We ran vdW-DF-cx on YB6 [Pm-3m] (+2% biaxial strain in the (110) plane, other dimensions held) and found that its density of states within about 0.2 eV of the Fermi level is 0.128 states/eV per atom.
When NbNi3 [P63/mmc] is calculated with DFT-r2SCAN, the calculated band gap is 0.00 eV.
When Al3NO7 [R3m] is calculated with MACE-MPA-0 (machine-learned potential), the shear modulus (Hill average) is 58.93 GPa, the Young's modulus (Hill average) is 150.9 GPa, the elastic constant C11 is 206.3 GPa, the elastic constant C12 is 93.81 GPa, the elastic constant C13 is 58.82 GPa and the elastic constant C33 is 199.4 GPa.
We ran DFT-r2SCAN on Fe7Pd [I4/mmm] and found that its energy of formation is -0.02 eV per atom.
We ran DFT-r2SCAN on infinite-layer SrCuO2 [P4/mmm] (-3.6% biaxial strain in the (100) plane, other dimensions held) and found that its mean distance to the nearest neighbour is 2.058 Å, its shortest distance from Sr to its first shell of neighbours is 2.512 Å and its longest distance from Sr to its first shell of neighbours is 2.565 Å.
When Co2GaGe [Fm-3m] (+0.75% uniaxial strain along [111]) is calculated with PBEsol+SOC, the density of states within about 0.2 eV of the Fermi level is 0.412 states/eV per atom, the largest spin moment on one atom is 0.615 μB and the largest orbital moment on one atom, in size is 0.026 μB.
We ran SevenNet-0 (machine-learned potential) on Pb2GeO4 [P21/c] and found that its energy of formation is -1.42 eV per atom.
When Ba3Sr2CaPd3Ag3 [C2] (+2% biaxial strain in the (100) plane) is calculated with TM, the density of states within about 0.4 eV of the Fermi level is 0.535 states/eV per atom.
When Ti6MoFe [I4/mmm] (+0.75% uniaxial strain along [001]) is calculated with EAM (force field), the volume is 16.5 Å³ per atom.
When Ni2ZrTi [C2/m] (at 7.5 GPa) is calculated with DFT-r2SCAN, the longest distance from Zr to its first shell of neighbours is 2.658 Å and the change in volume is -4.405 %.
We ran HSE06+D3 on C2Cl2FNS [P212121] (+3.6% biaxial strain in the (001) plane, other dimensions held) and found that its mean distance to the nearest neighbour is 1.456 Å, its shortest distance from Cl to its first shell of neighbours is 1.744 Å and its longest distance from Cl to its first shell of neighbours is 1.751 Å.
We ran DFT-HSE06 on Pd6AuCu2Sn3 [Pmmm] and found that its volume is 15.9 Å³ per atom.